Calculated properties

According to PBE0-D3(BJ), the gas-phase reaction GeCl3(NMe2) → GeCl2(NMe2) + Cl has an interatomic distance from germanium to the chlorine atom of the leaving ligand in the reactant of 2.145 Å, an overall Wiberg-Mayer bond order between the leaving ligand and the rest of the complex of 0.83, a relaxed force constant of the dissociating bond of 238 N/m, a Q$_{Bader}$(L), L = leaving ligand, reactant geometry of -0.54 e and an electronic dissociation energy to frozen fragments of 378 kJ mol⁻¹. According to PBE0-D3(BJ), the gas-phase reaction GeMe3Cl → GeMe3 + Cl has an interatomic distance from germanium to the chlorine atom of the leaving ligand in the reactant of 2.183 Å, an overall Wiberg-Mayer bond order between the leaving ligand and the rest of the complex of 0.82, a relaxed force constant of the dissociating bond of 215 N/m, a Q$_{Bader}$(L), L = leaving ligand, reactant geometry of -0.62 e and an electronic dissociation energy to frozen fragments of 445 kJ mol⁻¹. At the PBE0-D3(BJ) level, the gas-phase reaction GeCl2 → GeCl + Cl shows an interatomic distance from germanium to the chlorine atom of the leaving ligand in the reactant of 2.182 Å, an overall Wiberg-Mayer bond order between the leaving ligand and the rest of the complex of 1.04, a relaxed force constant of the dissociating bond of 213 N/m, a Q$_{Bader}$(L), L = leaving ligand, reactant geometry of -0.57 e and an electronic dissociation energy to frozen fragments of 406 kJ mol⁻¹. According to PBE0-D3(BJ), the gas-phase reaction GeCl3(OEt) → GeCl2(OEt) + Cl has an interatomic distance from germanium to the chlorine atom of the leaving ligand in the reactant of 2.125 Å, an overall Wiberg-Mayer bond order between the leaving ligand and the rest of the complex of 0.87, a relaxed force constant of the dissociating bond of 261 N/m, a Q$_{Bader}$(L), L = leaving ligand, reactant geometry of -0.52 e and an electronic dissociation energy to frozen fragments of 385 kJ mol⁻¹. According to PBE0-D3(BJ), the gas-phase reaction GeCl3 → GeCl2 + Cl has an interatomic distance from germanium to the chlorine atom of the leaving ligand in the reactant of 2.149 Å, an overall Wiberg-Mayer bond order between the leaving ligand and the rest of the complex of 0.96, a relaxed force constant of the dissociating bond of 230 N/m, a Q$_{Bader}$(L), L = leaving ligand, reactant geometry of -0.50 e and an electronic dissociation energy to frozen fragments of 211 kJ mol⁻¹.